* MnNi6As [P4/mmm]: r2SCAN meta-GGA modulus of elasticity in shear 88 GPa, Young's modulus (Y) 229 GPa
* BBaCuLaO5 [P4bm, no. 100]: r2SCAN meta-GGA modulus of elasticity in shear 60 GPa, Young's modulus (Y) 154 GPa
* MgNZr3 [Pmn21, no. 31]: r2SCAN meta-GGA modulus of elasticity in shear 53 GPa, Young's modulus (Y) 137 GPa
* KTaO3 [Pm-3m]: DFT-LDA modulus of elasticity in shear 135 GPa, Young's modulus (Y) 335 GPa; vs expt.: shear modulus 124 GPa, Young's modulus 316 GPa
* Al3Co5 [Cmmm, no. 65]: DFT (PBEsol) modulus of elasticity in shear 81 GPa, Young's modulus (Y) 214 GPa
* Sc16Cu32Ga15As [Im-3m]: r2SCAN meta-GGA modulus of elasticity in shear 40 GPa, Young's modulus (Y) 108 GPa
* Ba3O6Y2 [I4/mmm, no. 139]: r2SCAN meta-GGA modulus of elasticity in shear 37 GPa, Young's modulus (Y) 99 GPa
* Al5Co2Ta [I4/mmm, no. 139]: r2SCAN meta-GGA modulus of elasticity in shear 117 GPa, Young's modulus (Y) 283 GPa
* BaGa3Os [Pm-3m, no. 221]: r2SCAN meta-GGA modulus of elasticity in shear 50 GPa, Young's modulus (Y) 126 GPa
* BaW31 [Fm-3m, no. 225]: DFT (PBEsol) modulus of elasticity in shear 146 GPa, Young's modulus (Y) 377 GPa
* Bi5KNb4O18 [Cm, no. 8]: r²SCAN+rVV10 modulus of elasticity in shear 54 GPa, Young's modulus (Y) 127 GPa
* As2Sc5Se2 [Cmce, no. 64]: r2SCAN meta-GGA modulus of elasticity in shear 43 GPa, Young's modulus (Y) 109 GPa
* BiSc2Te [R-3m, no. 166]: r²SCAN+rVV10 modulus of elasticity in shear 39 GPa, Young's modulus (Y) 97 GPa
* In11TiMo12O48 [P1]: r²SCAN+U modulus of elasticity in shear 86 GPa, Young's modulus (Y) 227 GPa
* CaV3O8 [P21/m]: r²SCAN+U modulus of elasticity in shear 46 GPa, Young's modulus (Y) 110 GPa
* Cs2O13V5 [I4mm, no. 107]: r²SCAN+U+rVV10 modulus of elasticity in shear 20 GPa, Young's modulus (Y) 47 GPa
* AlC2Ti3 MAX phase: DFT (PBEsol) modulus of elasticity in shear 135 GPa, Young's modulus (Y) 320 GPa; vs expt.: shear modulus 124 GPa, Young's modulus 297 GPa
* In2Mg7 [P-31m, no. 162]: r2SCAN meta-GGA modulus of elasticity in shear 19 GPa, Young's modulus (Y) 51 GPa
* Ag2HgSSe3Sn [Cm, no. 8]: r²SCAN+rVV10 modulus of elasticity in shear 11 GPa, Young's modulus (Y) 31 GPa
* Ge32PdSi31 [P-43m, no. 215]: r2SCAN meta-GGA modulus of elasticity in shear 43 GPa, Young's modulus (Y) 110 GPa
* IKNiO6 [P312, no. 149]: r²SCAN+U modulus of elasticity in shear 33 GPa, Young's modulus (Y) 85 GPa
* Cr3GaMg2S8 [R-3m, no. 166]: r²SCAN+rVV10 modulus of elasticity in shear 36 GPa, Young's modulus (Y) 94 GPa
* Ba2GaSe4 [P21/c, no. 14]: r²SCAN+rVV10 modulus of elasticity in shear 17 GPa, Young's modulus (Y) 43 GPa
* SbSiTe3 [R-3, no. 148]: r²SCAN+rVV10 modulus of elasticity in shear 14 GPa, Young's modulus (Y) 35 GPa
* Cu2ZrSn [Fm-3m]: r2SCAN meta-GGA modulus of elasticity in shear 28 GPa, Young's modulus (Y) 79 GPa
* As2BaCu2 [I4/mmm, no. 139]: r2SCAN meta-GGA modulus of elasticity in shear 30 GPa, Young's modulus (Y) 77 GPa
* CsCl-type AgZn: r2SCAN meta-GGA modulus of elasticity in shear 26 GPa, Young's modulus (Y) 73 GPa
* Mg2MnO6Sb [P1, no. 1]: r²SCAN+U modulus of elasticity in shear 91 GPa, Young's modulus (Y) 230 GPa
* Au3Nb [P4/mmm, no. 123]: r2SCAN meta-GGA modulus of elasticity in shear 40 GPa, Young's modulus (Y) 112 GPa
* As2OSr4 [I4/mmm, no. 139]: r2SCAN meta-GGA modulus of elasticity in shear 36 GPa, Young's modulus (Y) 87 GPa
* Ti3Ge2 [P4/mbm]: DFT (PBEsol) modulus of elasticity in shear 97 GPa, Young's modulus (Y) 237 GPa
* Cu8O32ReV7 [Cm, no. 8]: r²SCAN+U+rVV10 modulus of elasticity in shear 46 GPa, Young's modulus (Y) 118 GPa